Computed values

compound & system & functional & internuclear distance of the scissile Si–Si bond to the leaving group [angstrom] & magnitude of the imaginary vibrational frequency [1/cm] \\
\hline
the second transition state in the aqueous oxidation of the Si-Si bond of SiF2-Si on an edge of a ten-atom cage cut from silicon and capped with H, as on a (100) face (a cluster model of silicon) by H2O2 & 3 further explicit waters, etchant at 1 mol/L, multistep oxidation; at this point: Si-O forms, Si-Si breaks, O-O breaks and H transfer & B3LYP-D4/C-PCM & 2.477 & 255 \\